First-principles data

We ran HSE06+SOC on p-type transport in trigonal O6Sn2Zr in P-31m and found that its S at carrier concentration 1e+18 cm⁻³ and T = 900 K is 865 μV/K, its S at carrier concentration 1e+19 cm⁻³ and T = 900 K is 666 μV/K, its S at carrier concentration 1e+20 cm⁻³ and T = 900 K is 468 μV/K and its S at carrier concentration 1e+21 cm⁻³ and T = 900 K is 272 μV/K.

When p-type transport in double perovskite barium indium niobate is calculated with HSE06+SOC, the S at carrier concentration 1e+18 cm⁻³ and T = 900 K is 871 μV/K, the S at carrier concentration 1e+19 cm⁻³ and T = 900 K is 672 μV/K, the S at carrier concentration 1e+20 cm⁻³ and T = 900 K is 474 μV/K and the S at carrier concentration 1e+21 cm⁻³ and T = 900 K is 278 μV/K.

We ran r2SCAN+SOC on electrons in Ba2BiInS5 in Cmc21 and found that its S at carrier concentration 1e+18 cm⁻³ and T = 900 K is -675 μV/K, its S at carrier concentration 1e+19 cm⁻³ and T = 900 K is -476 μV/K, its S at carrier concentration 1e+20 cm⁻³ and T = 900 K is -278 μV/K and its S at carrier concentration 1e+21 cm⁻³ and T = 900 K is -87 μV/K.

When free carriers (electrons) in trigonal Cu2GaInO4 in P-3m1 is calculated with HSE06+SOC, the S at carrier concentration 1e+18 cm⁻³ and T = 900 K is -533 μV/K, the S at carrier concentration 1e+19 cm⁻³ and T = 900 K is -336 μV/K and the S at carrier concentration 1e+20 cm⁻³ and T = 900 K is -154 μV/K.

When p-type transport in monoclinic F7LaSn in P2_1/c is calculated with r2SCAN+SOC (remark: The holes are so heavy that they may hop rather than move in bands, which the calculation assumes), the S at carrier concentration 1e+18 cm⁻³ and T = 900 K is 854 μV/K, the S at carrier concentration 1e+19 cm⁻³ and T = 900 K is 656 μV/K, the S at carrier concentration 1e+20 cm⁻³ and T = 900 K is 458 μV/K and the S at carrier concentration 1e+21 cm⁻³ and T = 900 K is 262 μV/K.

When free carriers (electrons) in tetragonal Ir5Sb5Ta4 in I-4 is calculated with r2SCAN+SOC (remark: The undoped crystal's own electrons and holes change the coefficient by 10 μV/K or more up to 10¹⁸ per cm³ at 900 K, and the second set's often at heavier doping and lower temperature too. Those values hang on the gap, and on giving electrons and holes the same relaxation time. HSE06 gives these bands a gap of 1.53 eV), the S at carrier concentration 1e+18 cm⁻³ and T = 900 K is -587 μV/K, the S at carrier concentration 1e+19 cm⁻³ and T = 900 K is -458 μV/K, the S at carrier concentration 1e+20 cm⁻³ and T = 900 K is -264 μV/K and the S at carrier concentration 1e+21 cm⁻³ and T = 900 K is -88 μV/K.

We ran r2SCAN+SOC on free carriers (electrons) in rhombohedral IrO6Y3 in R-3 (remark: The electrons are so heavy that they may hop rather than move in bands, which the calculation assumes) and found that its S at carrier concentration 1e+18 cm⁻³ and T = 900 K is -829 μV/K, its S at carrier concentration 1e+19 cm⁻³ and T = 900 K is -631 μV/K, its S at carrier concentration 1e+20 cm⁻³ and T = 900 K is -432 μV/K and its S at carrier concentration 1e+21 cm⁻³ and T = 900 K is -232 μV/K.

We ran HSE06+SOC on p-type transport in monoclinic AsCa2O7P in Cm and found that its S at carrier concentration 1e+18 cm⁻³ and T = 900 K is 806 μV/K, its S at carrier concentration 1e+19 cm⁻³ and T = 900 K is 607 μV/K, its S at carrier concentration 1e+20 cm⁻³ and T = 900 K is 409 μV/K and its S at carrier concentration 1e+21 cm⁻³ and T = 900 K is 214 μV/K.

We ran r2SCAN+SOC on p-type transport in orthorhombic BiLuO3 in Pnma and found that its S at carrier concentration 1e+18 cm⁻³ and T = 900 K is 746 μV/K, its S at carrier concentration 1e+19 cm⁻³ and T = 900 K is 548 μV/K, its S at carrier concentration 1e+20 cm⁻³ and T = 900 K is 352 μV/K and its S at carrier concentration 1e+21 cm⁻³ and T = 900 K is 171 μV/K.

When free carriers (electrons) in cubic perovskite caesium magnesium fluoride is calculated with r2SCAN+SOC, the S at carrier concentration 1e+18 cm⁻³ and T = 900 K is -533 μV/K, the S at carrier concentration 1e+19 cm⁻³ and T = 900 K is -337 μV/K and the S at carrier concentration 1e+20 cm⁻³ and T = 900 K is -155 μV/K.

We ran HSE06+SOC on free carriers (electrons) in monoclinic Bi2Pd3S2 in C2/m and found that its S at carrier concentration 1e+18 cm⁻³ and T = 900 K is -12 μV/K, its S at carrier concentration 1e+19 cm⁻³ and T = 900 K is -12 μV/K, its S at carrier concentration 1e+20 cm⁻³ and T = 900 K is -12 μV/K and its S at carrier concentration 1e+21 cm⁻³ and T = 900 K is -7 μV/K.

When electrons in LiGaMo2O8 in P-1 is calculated with HSE06+SOC (remark: The electrons are so heavy that they may hop rather than move in bands, which the calculation assumes), the S at carrier concentration 1e+18 cm⁻³ and T = 900 K is -802 μV/K, the S at carrier concentration 1e+19 cm⁻³ and T = 900 K is -604 μV/K, the S at carrier concentration 1e+20 cm⁻³ and T = 900 K is -405 μV/K and the S at carrier concentration 1e+21 cm⁻³ and T = 900 K is -203 μV/K.

We ran r2SCAN+SOC on free carriers (electrons) in xenotime-type dysprosium orthoarsenate and found that its S at carrier concentration 1e+18 cm⁻³ and T = 900 K is -539 μV/K, its S at carrier concentration 1e+19 cm⁻³ and T = 900 K is -342 μV/K and its S at carrier concentration 1e+20 cm⁻³ and T = 900 K is -161 μV/K.

When electrons in Y3GaC in Pm-3m is calculated with r2SCAN+SOC (remark: The undoped crystal's own electrons and holes change the coefficient by 10 μV/K or more up to 10²⁰ per cm³ at 300 K, up to 10²⁰ at 600 K and up to 10²¹ at 900 K, and the second set's often at heavier doping and lower temperature too. Those values hang on the overlap, and on giving electrons and holes the same relaxation time. r2SCAN can close a real gap. HSE06 gives these bands no gap), the S at carrier concentration 1e+18 cm⁻³ and T = 900 K is -17 μV/K, the S at carrier concentration 1e+19 cm⁻³ and T = 900 K is -19 μV/K, the S at carrier concentration 1e+20 cm⁻³ and T = 900 K is -38 μV/K and the S at carrier concentration 1e+21 cm⁻³ and T = 900 K is -93 μV/K.

We ran HSE06+SOC on free carriers (electrons) in tetragonal AgInTe4Zn2 in I-42m and found that its S at carrier concentration 1e+18 cm⁻³ and T = 900 K is -366 μV/K, its S at carrier concentration 1e+19 cm⁻³ and T = 900 K is -186 μV/K and its S at carrier concentration 1e+20 cm⁻³ and T = 900 K is -98 μV/K.

We ran r2SCAN+SOC on p-type transport in tetragonal In2SeTe2 in I4_1md and found that its S at carrier concentration 1e+18 cm⁻³ and T = 900 K is 670 μV/K, its S at carrier concentration 1e+19 cm⁻³ and T = 900 K is 474 μV/K, its S at carrier concentration 1e+20 cm⁻³ and T = 900 K is 286 μV/K and its S at carrier concentration 1e+21 cm⁻³ and T = 900 K is 119 μV/K.

When free carriers (electrons) in rhombohedral Ga3O7V in R3m is calculated with HSE06+SOC (remark: The electrons are so heavy that they may hop rather than move in bands, which the calculation assumes), the S at carrier concentration 1e+18 cm⁻³ and T = 900 K is -884 μV/K, the S at carrier concentration 1e+19 cm⁻³ and T = 900 K is -686 μV/K, the S at carrier concentration 1e+20 cm⁻³ and T = 900 K is -487 μV/K and the S at carrier concentration 1e+21 cm⁻³ and T = 900 K is -287 μV/K.

When p-type transport in monoclinic Bi14O36Se5 in C2 is calculated with DFT-HSE06 (remark: The holes are so heavy that they may hop rather than move in bands, which the calculation assumes), the S at carrier concentration 1e+18 cm⁻³ and T = 900 K is 809 μV/K, the S at carrier concentration 1e+19 cm⁻³ and T = 900 K is 611 μV/K, the S at carrier concentration 1e+20 cm⁻³ and T = 900 K is 412 μV/K and the S at carrier concentration 1e+21 cm⁻³ and T = 900 K is 215 μV/K.

We ran r2SCAN+SOC on p-type transport in wurtzite boron monoarsenide in P6_3mc and found that its S at carrier concentration 1e+18 cm⁻³ and T = 900 K is 551 μV/K, its S at carrier concentration 1e+19 cm⁻³ and T = 900 K is 358 μV/K and its S at carrier concentration 1e+20 cm⁻³ and T = 900 K is 184 μV/K.

We ran r2SCAN+SOC on p-type transport in defect chalcopyrite mercury gallium telluride (remark: The undoped crystal's own electrons and holes change the coefficient by 10 μV/K or more up to 10¹⁸ per cm³ at 900 K, and the second set's often at heavier doping and lower temperature too. Those values hang on the gap, and on giving electrons and holes the same relaxation time. r2SCAN usually makes a gap too narrow. HSE06 gives these bands a gap of 1.25 eV) and found that its S at carrier concentration 1e+18 cm⁻³ and T = 900 K is 530 μV/K, its S at carrier concentration 1e+19 cm⁻³ and T = 900 K is 417 μV/K, its S at carrier concentration 1e+20 cm⁻³ and T = 900 K is 241 μV/K and its S at carrier concentration 1e+21 cm⁻³ and T = 900 K is 103 μV/K.

We ran HSE06+SOC on p-type transport in bulk Janus 3R-molybdenum sulfoselenide and found that its S at carrier concentration 1e+18 cm⁻³ and T = 900 K is 603 μV/K, its S at carrier concentration 1e+19 cm⁻³ and T = 900 K is 408 μV/K, its S at carrier concentration 1e+20 cm⁻³ and T = 900 K is 219 μV/K and its S at carrier concentration 1e+21 cm⁻³ and T = 900 K is 89 μV/K.

When p-type transport in orthorhombic magnesium tellurite in Pnma is calculated with r2SCAN+SOC, the S at carrier concentration 1e+18 cm⁻³ and T = 900 K is 810 μV/K, the S at carrier concentration 1e+19 cm⁻³ and T = 900 K is 611 μV/K, the S at carrier concentration 1e+20 cm⁻³ and T = 900 K is 413 μV/K and the S at carrier concentration 1e+21 cm⁻³ and T = 900 K is 215 μV/K.

We ran r2SCAN+SOC on p-type transport in rhombohedral O6PtSr4 in R-3c (remark: The holes are so heavy that they may hop rather than move in bands, which the calculation assumes) and found that its S at carrier concentration 1e+18 cm⁻³ and T = 900 K is 811 μV/K, its S at carrier concentration 1e+19 cm⁻³ and T = 900 K is 613 μV/K, its S at carrier concentration 1e+20 cm⁻³ and T = 900 K is 414 μV/K and its S at carrier concentration 1e+21 cm⁻³ and T = 900 K is 212 μV/K.

When free carriers (electrons) in rhombohedral In2P2Sr in R-3m is calculated with r2SCAN+SOC (remark: The undoped crystal's own electrons and holes change the coefficient by 10 μV/K or more up to 10¹⁸ per cm³ at 900 K, and the second set's often at heavier doping and lower temperature too. Those values hang on the gap, and on giving electrons and holes the same relaxation time. r2SCAN usually makes a gap too narrow. HSE06 gives these bands a gap of 0.95 eV), the S at carrier concentration 1e+18 cm⁻³ and T = 900 K is -516 μV/K, the S at carrier concentration 1e+19 cm⁻³ and T = 900 K is -387 μV/K, the S at carrier concentration 1e+20 cm⁻³ and T = 900 K is -266 μV/K and the S at carrier concentration 1e+21 cm⁻³ and T = 900 K is -138 μV/K.